Relaxed structures from a DFT study of SiCl3 adsorbed on Ni-terminated δ-Ni2Si(100) (axes b < a < c) precovered with 15.3 Si per nm²

They can include metastable forms and reference structures, such as a clean host or a free molecule. Learned potentials proposed many of the starting structures, and made any amorphous part.

A slab (Cl3Ni48Si41), relaxed in rev-vdW-DF2 with the first 32 atoms held:
92
Lattice="10.2355 0 0 -0.551 10.2207 0 0 0 25" pbc="T T F"
Ni 0.311 1.679 6
Ni 7.85 4.234 6
Ni 5.154 6.789 6
Ni 2.457 9.344 6
Ni 4.737 0.949 6.646
Ni 2.041 3.504 6.646
Ni 9.58 6.059 6.646
Ni 6.883 8.614 6.646
Si 9.008 0.055 6.872
Si 6.311 2.61 6.872
Si 3.615 5.165 6.872
Si 0.918 7.72 6.872
Si 2.542 1.332 7.232
Si -0.155 3.887 7.232
Si 7.384 6.443 7.232
Si 4.687 8.998 7.232
Ni 8.507 2.226 7.459
Ni 5.81 4.782 7.459
Ni 3.114 7.337 7.459
Ni 0.417 9.892 7.459
Ni 6.777 0.401 8.104
Ni 4.081 2.956 8.104
Ni 1.384 5.511 8.104
Ni 8.923 8.067 8.104
Ni 0.762 2.154 8.508
Ni 8.3 4.709 8.508
Ni 5.604 7.264 8.508
Ni 2.907 9.819 8.508
Ni 9.268 0.329 9.154
Ni 6.571 2.884 9.154
Ni 3.874 5.439 9.154
Ni 1.178 7.994 9.154
Si 5.003 1.226 9.324
Si 2.303 3.782 9.278
Si 9.847 6.342 9.311
Si 7.15 8.891 9.301
Si 8.784 2.481 9.733
Si 6.045 5.069 9.734
Si 3.367 7.628 9.692
Si 0.687 10.155 9.694
Ni 2.798 1.593 9.907
Ni 0.114 4.17 9.896
Ni 7.649 6.723 9.897
Ni 4.942 9.267 9.921
Ni 7.264 0.853 10.613
Ni 4.503 3.454 10.61
Ni 1.895 6.059 10.682
Ni 9.429 8.597 10.677
Ni 7.814 4.201 10.984
Ni 0.252 1.507 11.143
Ni 4.986 6.725 11.149
Ni 2.305 9.197 11.207
Ni 1.989 3.473 11.522
Ni 4.664 0.872 11.607
Ni 9.527 5.982 11.557
Ni 6.871 8.553 11.565
Si 6.216 2.51 11.888
Si 2.45 1.293 12.135
Si -0.201 3.805 12.126
Si 3.515 5.093 12.089
Si 7.311 6.364 12.123
Si 0.821 7.611 12.078
Si 4.648 8.903 12.146
Si 8.387 10.185 12.093
Ni 5.833 4.688 12.44
Ni 8.415 2.271 12.458
Ni 3.136 7.304 12.921
Ni 0.366 9.917 12.899
Ni 6.727 0.281 13.089
Ni 3.927 2.913 13.088
Ni 1.261 5.395 13.087
Ni 8.853 7.859 13.109
Si 2.49 9.395 13.668
Si 0.06 1.6 13.845
Si 5.11 6.568 13.832
Si 1.778 3.293 14.143
Si 7.499 3.911 14.098
Si 6.719 8.386 14.114
Si 4.658 0.888 14.16
Si 9.176 5.676 14.164
Si 8.079 1.659 14.731
Si 5.219 4.346 14.715
Si 0.183 8.546 14.73
Si 2.005 6.983 14.943
Si 6.511 0.041 15.512
Si 3.712 2.68 15.521
Si 0.81 5.006 15.508
Si 8.45 7.574 15.589
Si 2.921 7.623 17.031
Cl 4.922 7.195 17.373
Cl 2.645 9.659 17.363
Cl 1.862 6.675 18.531

A slab (Cl3Ni48Si41), relaxed in rev-vdW-DF2 with the first 32 atoms held:
92
Lattice="10.2355 0 0 -0.551 10.2207 0 0 0 25" pbc="T T F"
Ni 0.311 1.679 6
Ni 7.85 4.234 6
Ni 5.154 6.789 6
Ni 2.457 9.344 6
Ni 4.737 0.949 6.646
Ni 2.041 3.504 6.646
Ni 9.58 6.059 6.646
Ni 6.883 8.614 6.646
Si 9.008 0.055 6.872
Si 6.311 2.61 6.872
Si 3.615 5.165 6.872
Si 0.918 7.72 6.872
Si 2.542 1.332 7.232
Si -0.155 3.887 7.232
Si 7.384 6.443 7.232
Si 4.687 8.998 7.232
Ni 8.507 2.226 7.459
Ni 5.81 4.782 7.459
Ni 3.114 7.337 7.459
Ni 0.417 9.892 7.459
Ni 6.777 0.401 8.104
Ni 4.081 2.956 8.104
Ni 1.384 5.511 8.104
Ni 8.923 8.067 8.104
Ni 0.762 2.154 8.508
Ni 8.3 4.709 8.508
Ni 5.604 7.264 8.508
Ni 2.907 9.819 8.508
Ni 9.268 0.329 9.154
Ni 6.571 2.884 9.154
Ni 3.874 5.439 9.154
Ni 1.178 7.994 9.154
Si 5.003 1.226 9.324
Si 2.303 3.782 9.279
Si 9.847 6.342 9.311
Si 7.15 8.892 9.301
Si 8.783 2.481 9.733
Si 6.046 5.069 9.734
Si 3.367 7.628 9.692
Si 0.687 10.155 9.694
Ni 2.798 1.593 9.906
Ni 0.114 4.17 9.896
Ni 7.649 6.723 9.898
Ni 4.942 9.267 9.921
Ni 7.263 0.853 10.613
Ni 4.503 3.454 10.61
Ni 1.895 6.059 10.682
Ni 9.429 8.597 10.677
Ni 7.814 4.201 10.984
Ni 0.251 1.507 11.143
Ni 4.986 6.725 11.149
Ni 2.305 9.197 11.207
Ni 1.989 3.473 11.522
Ni 4.664 0.871 11.606
Ni 9.527 5.982 11.557
Ni 6.871 8.553 11.565
Si 6.215 2.51 11.889
Si 2.451 1.292 12.134
Si -0.201 3.805 12.126
Si 3.514 5.093 12.089
Si 7.311 6.364 12.124
Si 0.82 7.611 12.078
Si 4.648 8.903 12.147
Si 8.387 10.185 12.094
Ni 5.832 4.688 12.441
Ni 8.415 2.272 12.457
Ni 3.136 7.304 12.92
Ni 0.366 9.917 12.898
Ni 6.727 0.281 13.089
Ni 3.927 2.913 13.088
Ni 1.26 5.396 13.087
Ni 8.852 7.859 13.109
Si 2.489 9.395 13.668
Si 0.06 1.599 13.845
Si 5.109 6.568 13.833
Si 1.778 3.292 14.141
Si 7.499 3.911 14.099
Si 6.718 8.385 14.115
Si 4.658 0.888 14.161
Si 9.177 5.675 14.166
Si 8.079 1.659 14.731
Si 5.22 4.346 14.717
Si 0.183 8.545 14.729
Si 2.005 6.983 14.943
Si 6.511 0.041 15.512
Si 3.711 2.681 15.52
Si 0.812 5.005 15.509
Si 8.45 7.574 15.589
Si 2.911 7.632 17.03
Cl 2.643 9.672 17.348
Cl 4.908 7.197 17.381
Cl 1.839 6.701 18.531

A slab (Cl3Ni48Si41), relaxed in rev-vdW-DF2 with the first 32 atoms held:
92
Lattice="10.2355 0 0 -0.551 10.2207 0 0 0 25" pbc="T T F"
Ni 0.311 1.679 6
Ni 7.85 4.234 6
Ni 5.154 6.789 6
Ni 2.457 9.344 6
Ni 4.737 0.949 6.646
Ni 2.041 3.504 6.646
Ni 9.58 6.059 6.646
Ni 6.883 8.614 6.646
Si 9.008 0.055 6.872
Si 6.311 2.61 6.872
Si 3.615 5.165 6.872
Si 0.918 7.72 6.872
Si 2.542 1.332 7.232
Si -0.155 3.887 7.232
Si 7.384 6.443 7.232
Si 4.687 8.998 7.232
Ni 8.507 2.226 7.459
Ni 5.81 4.782 7.459
Ni 3.114 7.337 7.459
Ni 0.417 9.892 7.459
Ni 6.777 0.401 8.104
Ni 4.081 2.956 8.104
Ni 1.384 5.511 8.104
Ni 8.923 8.067 8.104
Ni 0.762 2.154 8.508
Ni 8.3 4.709 8.508
Ni 5.604 7.264 8.508
Ni 2.907 9.819 8.508
Ni 9.268 0.329 9.154
Ni 6.571 2.884 9.154
Ni 3.874 5.439 9.154
Ni 1.178 7.994 9.154
Si 5.003 1.226 9.324
Si 2.303 3.782 9.278
Si 9.847 6.342 9.312
Si 7.15 8.891 9.301
Si 8.784 2.481 9.733
Si 6.046 5.069 9.734
Si 3.366 7.628 9.693
Si 0.687 10.155 9.694
Ni 2.798 1.593 9.907
Ni 0.114 4.17 9.896
Ni 7.649 6.723 9.898
Ni 4.942 9.267 9.921
Ni 7.264 0.853 10.613
Ni 4.503 3.453 10.609
Ni 1.894 6.059 10.681
Ni 9.43 8.597 10.677
Ni 7.815 4.201 10.984
Ni 0.252 1.507 11.143
Ni 4.987 6.725 11.148
Ni 2.306 9.197 11.207
Ni 1.99 3.472 11.522
Ni 4.665 0.872 11.606
Ni 9.528 5.981 11.559
Ni 6.872 8.553 11.565
Si 6.216 2.51 11.888
Si 2.451 1.292 12.135
Si -0.2 3.805 12.127
Si 3.515 5.093 12.087
Si 7.311 6.364 12.123
Si 0.821 7.611 12.078
Si 4.649 8.903 12.147
Si 8.387 10.185 12.094
Ni 5.832 4.688 12.439
Ni 8.415 2.272 12.458
Ni 3.137 7.305 12.918
Ni 0.367 9.917 12.898
Ni 6.727 0.281 13.089
Ni 3.927 2.913 13.088
Ni 1.264 5.395 13.088
Ni 8.853 7.859 13.109
Si 2.489 9.393 13.67
Si 0.061 1.599 13.844
Si 5.11 6.568 13.831
Si 1.778 3.291 14.144
Si 7.498 3.91 14.099
Si 6.72 8.386 14.114
Si 4.657 0.887 14.16
Si 9.175 5.674 14.163
Si 8.08 1.658 14.731
Si 5.219 4.345 14.714
Si 0.184 8.547 14.732
Si 2.004 6.98 14.94
Si 6.512 0.041 15.512
Si 3.712 2.679 15.52
Si 0.807 5.004 15.508
Si 8.452 7.572 15.588
Si 2.925 7.613 17.027
Cl 4.926 7.185 17.363
Cl 2.65 9.65 17.358
Cl 1.873 6.663 18.53
